Formula & Symmetry & Case & Theory & Remark & Energy of substitution [eV] \\
\hline
ordered Mg0.25Zn0.75Te & #38 & Zn-site Ag (site 2 of 2), sublattice concentration 1/12 & DFT (PBEsol) & - & 1.20 \\
chalcopyrite copper aluminum disulfide & - & Al-site P, sublattice concentration 1/8 & TM & doubtful: it includes the strain energy of another functional's geometry & 3.99 \\